Calculated properties

Task: estimate the r²SCAN+rVV10 result for GaSiSe (R-3m, no. 166).
Answer: cell volume per atom 23 Å^3/atom